DFT results

Compound; Symmetry; Method; E_form [eV atom⁻¹]
tetragonal Hf2CoNi3Si4; #115; DFT-r2SCAN; -0.75
orthorhombic HfZr2AlN; #63; DFT (LDA); -1.25